formula & space group & functional & remark & result \\
\hline
La$_3$YN$_4$ (lanthanum yttrium nitride) & Pm-3m & r2SCAN & - & density 6.569 g/cm³; mean distance to the nearest neighbour 2.608 Å; lattice constant a 5.217 Å; mean distance from La to its 6 nearest neighbours 2.608 Å; mean distance from Y to its 6 nearest neighbours 2.608 Å \\
Ti-V-Cr-Mo compound TiV$_5$CrMo & Immm & r2SCAN & - & density 6.844 g/cm³; mean distance to the nearest neighbour 2.609 Å; mean distance from Mo to its 8 nearest neighbours 2.609 Å; mean distance from Cr to its 8 nearest neighbours 2.609 Å \\
ordered Cs$_{0.5}$K$_{0.375}$Rb$_{0.125}$CdSb$_{0.5}$As$_{0.5}$ & P1, no. 1 & HSE06 & - & density 5.021 g/cm³; mean distance to the nearest neighbour 3.095 Å; lattice constant a 9.523 Å; lattice constant b 9.524 Å; lattice constant c 10.02 Å; mean distance from Rb to its 8 nearest neighbours 3.697 Å \\
Al$_4$Ga$_6$As$_5$P$_3$Sb$_2$ & C2 & HSE06 & - & density 4.423 g/cm³; mean distance to the nearest neighbour 2.447 Å; lattice constant a 5.706 Å; lattice constant b 28.53 Å; lattice constant c 5.706 Å; β of the conventional cell 90.03 ° \\
HfTa$_2$Ge$_2$ (hafnium tantalum germanide) & P4/mbm & r2SCAN & - & density 13.33 g/cm³; mean distance to the nearest neighbour 2.641 Å; lattice constant a 6.953 Å; lattice constant c 3.533 Å; mean distance from Ge to its 9 nearest neighbours 2.698 Å \\
TaK$_2$Br$_4$I$_2$ & I4/mmm & r2SCAN & - & density 4.358 g/cm³; mean distance to the nearest neighbour 2.873 Å; lattice constant a 7.481 Å; lattice constant c 11.34 Å; mean distance from K to its 12 nearest neighbours 3.832 Å \\
W-Pt compound WPt$_3$ & P6$_3$/mmc & r2SCAN & - & density 20.83 g/cm³; mean distance to the nearest neighbour 2.703 Å; lattice constant a 5.530 Å; lattice constant c 4.630 Å; mean distance from Pt to its 12 nearest neighbours 2.793 Å \\
Ir-Ni-Ru-Cu compound IrNiRu$_2$Cu$_2$ & C2/m & PBEsol & - & density 12.84 g/cm³; mean distance to the nearest neighbour 2.568 Å; lattice constant a 9.103 Å; lattice constant b 5.178 Å; lattice constant c 6.368 Å; β of the conventional cell 90.56 ° \\
Zr2TiMoZn2 & Cmmm & r2SCAN & - & density 7.232 g/cm³; mean distance to the nearest neighbour 2.737 Å; lattice constant a 4.576 Å; lattice constant b 13.57 Å; lattice constant c 3.380 Å; mean distance from Ti to its 14 nearest neighbours 2.973 Å \\
Ga$_6$As$_3$P$_2$Sb & Cm & HSE06 & - & density 4.939 g/cm³; mean distance to the nearest neighbour 2.419 Å; lattice constant a 6.952 Å; lattice constant b 12.05 Å; lattice constant c 7.025 Å; β of the conventional cell 109.2 ° \\
FeNiTi2O6 & R3 & r2SCAN & - & density 4.995 g/cm³; mean distance to the nearest neighbour 1.921 Å; lattice constant a 5.071 Å; lattice constant c 13.72 Å; mean distance from Ni to its 6 nearest neighbours 2.066 Å; mean distance from Fe to its 6 nearest neighbours 2.097 Å \\
Ge$_6$Se$_5$S & Imm2 & r2SCAN+rVV10 & - & density 5.085 g/cm³; mean distance to the nearest neighbour 2.499 Å; lattice constant a 7.468 Å; lattice constant b 9.116 Å; lattice constant c 8.277 Å; mean distance from S to its 3 nearest neighbours 2.500 Å \\
Cs$_4$N$_6$BrCl & Cmmm & HSE06 & - & density 3.621 g/cm³; mean distance to the nearest neighbour 2.306 Å; lattice constant a 8.987 Å; lattice constant b 8.989 Å; lattice constant c 8.299 Å; mean distance from Br to its 18 nearest neighbours 4.095 Å \\
Sr4TaSbN2O6 & Amm2 & HSE06 & - & density 6.278 g/cm³; mean distance to the nearest neighbour 2.118 Å; lattice constant a 5.704 Å; lattice constant b 12.51 Å; lattice constant c 5.760 Å; mean distance from Ta to its 6 nearest neighbours 2.038 Å \\
TaTi2Fe3As3 & Amm2 & PBEsol & - & density 9.328 g/cm³; mean distance to the nearest neighbour 2.412 Å; lattice constant a 3.700 Å; lattice constant b 10.56 Å; lattice constant c 6.098 Å; mean distance from Ti to its 15 nearest neighbours 2.846 Å \\
Sr-Mg-Cd-La compound Sr$_3$MgCd$_3$La & I4/mmm & r2SCAN & - & density 4.835 g/cm³; mean distance to the nearest neighbour 3.448 Å; lattice constant a 5.711 Å; lattice constant c 32.15 Å; mean distance from Mg to its 8 nearest neighbours 3.498 Å; mean distance from Cd to its 8 nearest neighbours 3.491 Å \\
CrMoPt6 & P-6m2 & r2SCAN & doubtful: two programs disagree under PBEsol & density 18.14 g/cm³; mean distance to the nearest neighbour 2.738 Å; mean distance from Cr to its 12 nearest neighbours 2.774 Å \\
HfGe3O8 & P2 & r2SCAN & - & density 7.345 g/cm³; mean distance to the nearest neighbour 1.875 Å; lattice constant a 4.521 Å; lattice constant b 5.362 Å; lattice constant c 4.895 Å; β of the conventional cell 92.57 ° \\
Ag$_2$Au$_6$Ga$_2$Sb (silver gold gallium antimonide) & Cm & PBEsol & - & density 14.30 g/cm³; mean distance to the nearest neighbour 2.727 Å; lattice constant a 15.30 Å; lattice constant b 4.002 Å; lattice constant c 6.565 Å; β of the conventional cell 106.6 ° \\
Pt-Ag-Au compound Pt$_8$AgAu & P2/m & r2SCAN & - & density 19.82 g/cm³; mean distance to the nearest neighbour 2.775 Å; lattice constant a 4.821 Å; lattice constant b 2.775 Å; lattice constant c 11.79 Å; β of the conventional cell 97.94 ° \\
SrAu3Ga2 & P6/mmm & r2SCAN & - & density 11.00 g/cm³; mean distance to the nearest neighbour 2.791 Å \\
Cu$_2$VSe$_4$ (copper vanadium selenide) & P-42m & r2SCAN+D3(BJ) & - & density 5.120 g/cm³; mean distance to the nearest neighbour 2.320 Å; lattice constant a 5.505 Å; lattice constant c 5.287 Å; mean distance from Se to its 3 nearest neighbours 2.351 Å \\
CsKCdPbO4 & P2/m & r2SCAN & - & density 6.730 g/cm³; mean distance to the nearest neighbour 2.390 Å; lattice constant a 5.975 Å; lattice constant b 3.506 Å; lattice constant c 7.009 Å; β of the conventional cell 111.0 ° \\
Mg-Zn-In-Ga compound Mg$_{12}$Zn$_2$In$_3$Ga & P-6 & r2SCAN & - & density 3.687 g/cm³; mean distance to the nearest neighbour 2.872 Å; lattice constant a 8.033 Å; lattice constant c 6.742 Å; mean distance from Ga to its 11 nearest neighbours 3.025 Å; mean distance from In to its 11 nearest neighbours 3.109 Å \\
FeAl$_3$La$_4$C$_4$N$_4$ & I-42m & r2SCAN & - & density 6.264 g/cm³; mean distance to the nearest neighbour 1.925 Å; lattice constant a 5.173 Å; lattice constant c 15.78 Å; mean distance from Fe to its 4 nearest neighbours 2.303 Å; mean distance from Al to its 4 nearest neighbours 2.193 Å \\
Zn2SnPbAs2Sb2 & C2 & r2SCAN & - & density 6.073 g/cm³; mean distance to the nearest neighbour 2.578 Å; lattice constant a 8.639 Å; lattice constant b 12.39 Å; lattice constant c 6.122 Å; β of the conventional cell 134.8 ° \\
V-Ni-Pt compound V$_6$Ni$_3$Pt & Amm2 & r2SCAN & - & density 8.993 g/cm³; mean distance to the nearest neighbour 2.543 Å; lattice constant a 3.599 Å; lattice constant b 3.592 Å; lattice constant c 19.33 Å; mean distance from Ni to its 12 nearest neighbours 2.580 Å \\
Nb-Pd-Pt compound Nb$_4$Pd$_5$Pt & Amm2 & r2SCAN & - & density 11.45 g/cm³; mean distance to the nearest neighbour 2.786 Å; lattice constant a 3.990 Å; lattice constant b 3.988 Å; lattice constant c 20.03 Å; mean distance from Pt to its 12 nearest neighbours 2.820 Å \\
Hf6Ga2N & P-3m1 & r2SCAN & - & density 12.50 g/cm³; mean distance to the nearest neighbour 2.392 Å; lattice constant a 6.123 Å; lattice constant c 5.009 Å; mean distance from Ga to its 12 nearest neighbours 3.055 Å \\
Pb$_3$SnO (lead tin oxide) & Pm-3m & r2SCAN & - & density 9.761 g/cm³; mean distance to the nearest neighbour 2.733 Å; lattice constant a 5.048 Å; mean distance from Pb to its 2 nearest neighbours 2.524 Å \\
NbV$_2$S$_6$ (niobium vanadium sulfide) & Cm & r2SCAN+D3(BJ) & - & density 3.921 g/cm³; mean distance to the nearest neighbour 2.383 Å; lattice constant a 5.603 Å; lattice constant b 9.704 Å; lattice constant c 6.311 Å; β of the conventional cell 107.1 ° \\
Co-Ag-Ni-Cu compound Co$_2$AgNi$_6$Cu$_6$ & Fmm2 & r2SCAN & - & density 9.322 g/cm³; mean distance to the nearest neighbour 2.444 Å; lattice constant a 3.525 Å; lattice constant b 10.75 Å; lattice constant c 18.04 Å; mean distance from Co to its 12 nearest neighbours 2.553 Å \\